Calculated properties

| Formula | Symmetry | Case | Functional | Remark | Result |
|---|---|---|---|---|---|
| Mo(110) surface with a 1/2 ML (2×1) oxygen overlayer in threefold sites | - | surface O atom (bonded to 3 Mo, and to Si of the adsorbate; 0.2 Å above the adsorbate-free surface's top heavy atom) beside reacted SiH2(NHtBu)2 (split into C8H21N2Si (on O) and H (on Mo)), coverage 0.55 per nm² | PBEsol ΔSCF on r2SCAN+rVV10 geometries | its lab check passed, but had no case like this; other products may be lower | binding energy of the O 1s photoemission line (zero at the Fermi level, calibrated using one measured line) 531.89 eV |
| the gas-phase ligand exchange CrO2Cl2 + AlH(CH3)2 → CrH(O)2Cl + Al(CH3)2Cl | - | - | r2SCAN-D4 on a saddle from the learned potential OrbMol-v2 | not checked against measurements; DFT didn't confirm this saddle | TS electronic energy relative to the isolated reactants (singlet surface, step 2 of 2) -97.6 kJ mol⁻¹ |
| reaction SiH3CH3* → CH3* + SiH3* on Si-terminated PtSi(011) (axes b < a < c) precovered with 5.1 F per nm² | - | 1.58 nm² cell | r2SCAN+rVV10//rev-vdW-DF2 | the same calculation in rev-vdW-DF2 missed its lab check on clean surfaces' barriers; the surface itself rearranges; the layer rearranges into a higher form than its reference, and a lower one may exist | activation energy of the reverse reaction from the separately adsorbed products 2.23 eV |
| gallium zinc oxide (amorphous, 1 Ga per 2 Zn) | - | O atom (neighbours Ga at 1.87 Å (which has 4 O), Ga at 1.88 Å (4 O), Ga at 1.91 Å (4 O)), defect-free, quenched sample 3, 1 eV broadening, energy scale calibrated to ZnO's measured peak | LAK with a full core hole on r2SCAN geometries | such values missed their lab check; a learned potential made the glass | O K-edge absorption onset at a cross section of 0.25 Mb 533.21 eV; absorption-weighted mean photon energy ⟨E⟩ at the O K edge from 528 to 548 eV 538.46 eV; O K-edge XANES peak energy (peak 1 of 2) 535.7 eV; absorption peak position E_peak at the O K edge (peak 2 of 2) 546.2 eV |
| W2C | P-31m | interstitial Ge diffusion | DFT (r2SCAN) | - | Bader charge on Ge at the saddle point -0.28 e; transition-state germanium magnetic moment 0 Bohr magnetons; relaxation volume at the saddle point 16.8 Å3; closest Ge-W contact in the saddle-point configuration 2.28 Å; closest Ge-C contact in the saddle-point configuration 2.75 Å |
| interstitial oxygen near the HfO2/Si(001) heterointerface | - | 8.0 Å into the Si from interface 2, the lower (001) face of Si against HfO2, bonded to 2 Si at charge 0 | TASK | one site in one model; shallow levels aren't counted | charge state of lowest formation energy over the whole Si band gap 0.00 e |
| C_O + H near the interface of amorphous Al2O3 on amorphous In3GaZn2O8 | - | 5.3 Å into the amorphous In3GaZn2O8 from interface 1 | HISS | one site in one model; includes a wider rearrangement of the stack; its depth differs with its charge; not checked against measurements | binding energy of H relative to a free H atom (positive if bound), charge state +4 before and after binding -0.92 eV |
| CaO | Fm-3m | in tension along [100], other stresses relaxed | DFT (r2SCAN) | - | energy relative to the unstrained structure at 1% tensile strain 0.8 meV/atom; energy relative to the unstrained structure at 2.5% tensile strain 4.9 meV/atom; energy relative to the unstrained structure at 5% tensile strain 17.8 meV/atom; energy relative to the unstrained structure at 7.5% tensile strain 36.3 meV/atom |
| O vacancy near the interface of Al2O3/SiO2 on the Si(001) substrate | - | 0.9 Å into the amorphous SiO2 from interface 4, the lower (001) face of Si against SiO2, at a site bonded to 2 Si | HISS | one site in one model; one charge is only metastable; includes a wider rearrangement of the stack; not converged with the cell's size; the same calculation in HSE06 missed its lab check | thermodynamic charge-state transition energy (+1/0) from the top of the silicon valence band -1.56 eV |
| baddeleyite-type HfO2 | - | Ti_Hf-Zr_Hf complex, charge 0, atom: Zr with 7 O at 2.05 to 2.26 Å, part of the defect | r2SCAN ΔSCF | such values missed their lab check, which had only other elements | Zr 3d BE shift referenced to the zirconium-on-hafnium defect with charge 0 0.06 eV; initial-state contribution to the Zr 3d core-level shift relative to substitutional Zr on the Hf site in charge state 0 0.09 eV; final-state contribution to the Zr 3d core-level shift relative to Zr on the Hf site in charge state 0 -0.03 eV |
| α-cristobalite SiO2(101) with 4.9 single silanols per nm² | - | band of the bend of OH bonded to Si (mixed with the Si-O stretch of OH bonded to Si; motion of the slab's own bonds; the lower in wavenumber of 2 such; one mode per cell) at the reacting site before the step Hf-O-H* + ZnEt2 → Hf-O-ZnEt* + C2H6 (earlier: HfCl4 binds at O-H and loses Cl as HCl, then H2O replaces the grafted group's Cl with OH, releasing HCl (three times)), 1.6 nm² cell | DFT-PBEsol | such values missed their lab check in r2SCAN+rVV10 | harmonic frequency ω 886 cm-1 |
| ligand-exchange pathway from SiH2I2 + BCl3 to SiHClI2 + BHCl2 in the gas phase | - | - | ωB97X-D3(BJ) | - | d(Si-H) for the reacting bond of reactant 1 1.48 Å; Mayer bond order of the reacting Si-H bond in the first reactant 0.94; Si Hirshfeld charge (first reactant) 0.24 e; length of the boron–chlorine bond that reacts in the second reactant 1.74 Å; Mayer bond order (MBO) of the reactive B–Cl bond in the second reactant 1.33; boron partial charge in reactant 2 (Hirshfeld scheme) 0.16 e |
| (111)-oriented silicon in which every top surface atom carries one H atom | - | etch step (*Si)3Si(OH) + H2O2(g) → (*Si)2Si(OH)2 + *Si(OH) (H2O2 breaking the Si-Si back bond), 1.15 nm² cell | r2SCAN+rVV10 | - | zero-point energy difference, product minus isolated reactants 0.07 eV |
| pristine palladium (111) substrate | - | O atom (bonded to 3 Pd of the surface) of reacted O3 (split into O2 (on Pd) and O (on Pd)), coverage 0.95 per nm² | PBEsol ΔSCF on r2SCAN+rVV10 geometries | other products may be lower | binding energy of the O 1s photoemission line (zero at the Fermi level, calibrated using one measured line) 529.80 eV |
| amorphous In-Ga-Zn oxide (In:Ga:Zn = 3:2:1) | - | O atom (neighbours Ga at 2.08 Å (which has 6 O), In at 2.12 Å (6 O), Ga at 2.19 Å (5 O), In at 2.28 Å (6 O); 3.9 Å from the defect) at interstitial H (charge -1; as H on metal; nearest metals Ga at 1.7 Å, Ga at 1.9 Å, Ga at 2.8 Å, Ga at 2.9 Å and In at 3.3 Å) | DFT (r2SCAN) | not checked against measurements; a learned potential made the glass; usually not the lowest form at this charge; without the cell's charged background, about 0.2 eV higher per unit of positive charge; with the core hole its sign may differ | ΔE_B(O 1s, initial state) with respect to the pristine-film O average -0.52 eV; initial-state O 1s core-level shift (CLS) from the same atom's binding energy in the pristine structure -0.37 eV |
| gallium zinc oxide (amorphous, 1 Ga per 1 Zn) | - | O atom (neighbours Ga at 1.85 Å (which has 4 O), Ga at 1.88 Å (4 O), Zn at 1.94 Å (4 O)), defect-free, quenched sample 1, 1 eV broadening, energy scale calibrated to ZnO's measured peak | LAK with a full core hole on r2SCAN geometries | not checked against measurements; a learned potential made the glass | O K-edge absorption intensity at the top of peak 1 of 2 (as a cross section) 0.87 Mb; oxygen K-edge photoabsorption cross section at peak 2 of 2 1.08 Mb |
| Al-vacancy defect near the interface of pseudomorphically strained Al0.25Ga0.75N on GaN(0001) | - | 3.5 Å into the Al0.25Ga0.75N from interface 2, the N face, (000-1), of GaN against Al0.25Ga0.75N, at a site bonded to 4 N, Fermi level at the VBM of GaN, against fcc Al | DFT (r2SCAN) | one site in one model; not checked against measurements | E_form(q = 0) 9.36 eV; E_form(q = -1) 10.29 eV; E_form(q = -2) 11.59 eV; E_form(q = -3) 13.28 eV |
| rhombohedral YOF | R-3m | Zr on Y's site | DD-RSH-CAM | the carriers may be the host's own; a charge may not be stable; a further charge may be stable; this method missed its lab check | lowest charge state that is stable -5 e |
| InGaZnO4 | P2/m | Zn on Ga's site next to a vacancy of Ga, with its cations ordered, net spin 4 μB at charge +2 and 3 μB at charge +1 | HISS | the same atoms are lower as another defect; the carrier changes its orbital on the way; from an extrapolated curve; such barriers missed their lab check, and real ones can be far lower | ΔE_b for electron capture, q = +2 (classical, from potential energy curves along the configuration coordinate) 0.79 eV; classical h⁺ capture barrier (CCD curve crossing, q_initial = +1) 0.06 eV |
| Mn atom dissolved interstitially in amorphous Al2O3 | - | charge +1, Fermi level at mid-gap, mean over cells' lowest sites | PBEsol on r2SCAN geometries | not checked against measurements; a learned potential made the glass; charge or spin leaves the guest in some cells | formation energy in the Mn-rich limit (bulk Mn reference) 1.74 eV; solution energy relative to an isolated Mn atom -2.81 eV |
| freestanding AlN thin film with (10-10) orientation and 6 cation layers derived from the wurtzite structure (P63mc) | - | 3×2 cell, bare, doped with 1 Lu for Al per 92 Å² cell, dopants in the second cation layer | r2SCAN+rVV10 | this method missed its lab check | energy change on moving Lu from the film's middle to the site, negative if favorable -0.259 eV per Lu |
| tetragonal TiSrO3 | - | point defect Ag_Ti, charge 0, spin 1/2, about C1 symmetry, nucleus: O with 1 Ag at 1.97 Å, 1 Ti at 2.03 Å and 3 Sr at 2.60 to 2.77 Å, 1.97 Å from the atom with the most spin | r2SCAN on HSE06 geometries | this charge is never the stable one; some of the distortion may be the host's own | eQV_zz/h at the ¹⁷O nucleus -9.02 MHz; Voronoi atomic spin population ρ 0.038 electrons |
| ZnO | - | point defect As_O, net spin 2 μB at charge +1 and 1 μB at charge 0 | DD-r2SCAN | - | generalized coordinate change ΔQ, charge states +1/0 2.79 amu^½ Å; maximum atomic displacement between charge states +1 and 0 0.22 Å |
| bare (1-102)-oriented α-Al2O3 substrate | - | ordered monolayer of the carboxylic acid C13H26O2 (R-COOH → RCOO* + H*, R = dodecyl, H* on a surface anion), 4.11 molecules per nm², 1 per cell | optB88-vdW on rev-vdW-DF2 geometries | this kind of calculation missed its lab check; such changes were mostly too negative | work function shift relative to the uncoated surface, from the vacuum potential step in the absence of band bending -1.42 eV |